At the HSE06 + SOC level, electrons in fergusonite LaNbO4 [C2/c] shows a thermopower S with 1e+18 carriers/cm³ at 300 K of -579 uV/K, a thermopower S with 1e+19 carriers/cm³ at 300 K of -384 uV/K, a thermopower S with 1e+20 carriers/cm³ at 300 K of -212 uV/K and a thermopower S with 1e+21 carriers/cm³ at 300 K of -96 uV/K.
According to r²SCAN + SOC, hole transport in Cu2BaGeSeS3 [#1] (remark: The undoped crystal's own electrons and holes change the coefficient by 10 μV/K or more up to 10¹⁸ per cm³ at 900 K, and the second set's often at heavier doping and lower temperature too. Those values hang on the gap, and on giving electrons and holes the same relaxation time. r2SCAN usually makes a gap too narrow. HSE06 gives these bands a gap of 1.60 eV) has a largest ratio of power factor to scattering time at 300 K of 3.5 ×10¹⁰ W/(m K² s), a largest ratio of power factor to scattering time at 600 K of 9.2 ×10¹⁰ W/(m K² s) and a largest ratio of power factor to scattering time at 900 K of 15 ×10¹⁰ W/(m K² s).
At the DFT-r2SCAN level, CaYO4 [#8] shows a computed E_gap of 0.55 eV.
According to r²SCAN+U, Mn3P2O8 [#14] has a Mn-projected mean phonon frequency of 182 1/cm, a P-projected mean phonon frequency of 639 1/cm and an O-projected mean phonon frequency of 501 1/cm.
At the r²SCAN+U and HSE06 level, FeGeB2O6 [#2] shows an ε(0) of 8.7.
At the DFT-r2SCAN level, Al4GaP5 [#44] (remark: signs depend on the cell's orientation) shows an electronic term of the EO tensor element r13 of -1.40 pm/V, an electronic term of the EO tensor element r51 of -1.40 pm/V, an electronic term of the EO tensor element r42 of 1.35 pm/V, an electronic term of the EO tensor element r23 of 1.35 pm/V and an electronic term of the EO tensor element r33 of -0.03 pm/V.
According to r²SCAN + SOC, hole transport in BeGeN2 [#122] has a largest ratio of power factor to scattering time at 300 K of 23 ×10¹⁰ W/(m K² s), a largest ratio of power factor to scattering time at 600 K of 64 ×10¹⁰ W/(m K² s) and a largest ratio of power factor to scattering time at 900 K of 110 ×10¹⁰ W/(m K² s).
At the HSE06 + SOC level, n-type carriers in AgNO2 [#44] shows a largest ratio of power factor to scattering time at 300 K of 15 ×10¹⁰ W/(m K² s), a largest ratio of power factor to scattering time at 600 K of 32 ×10¹⁰ W/(m K² s) and a largest ratio of power factor to scattering time at 900 K of 46 ×10¹⁰ W/(m K² s).